Computed values

Q: What does DFT (PBEsol) give for CuPt-ordered In₀.₅Al₀.₅P ([0001] axis strained by +2%, remaining dimensions unchanged)?
A: The strain energy E_s is 3.900 meV/atom and the uniaxial tensile stress (negative in compression) is 2.811 GPa.

Task: estimate the TM result for TiAgB (titanium silver boride) (Cmcm) ((100)-plane biaxial strain: -1.2%) (remark: doubtful).
Answer: strain energy E_s 3.027 meV/atom

Q: What does PET-OMat-S (machine-learned potential) give for MgY2F8 (C2/m) (+3% uniaxial strain along [010], other dimensions held)?
A: The strain energy E_s is 6.970 meV/atom and the uniaxial tensile stress (negative in compression) is 5.350 GPa.

Q: What does SevenNet-0 (machine-learned potential) give for ordered In₀.₆Al₀.₄P₀.₆Sb₀.₄ (R3m) ([11-20]–[0001] shear strain: +2.25%)?
A: The strain energy E_s is 0.640 meV/atom and the shearing stress (τ) is 0.315 GPa.